Calculated properties

PBE run on trigonal ZnAl2 (space group P-3m1, #164), -3% (0001) biaxial strain, out-of-plane dimension fixed (remark: doubtful: the k-mesh, or the interpolation on it, may be too coarse) finished: longest center-to-vertex distance in the Zn coordination polyhedron = 2.806 Å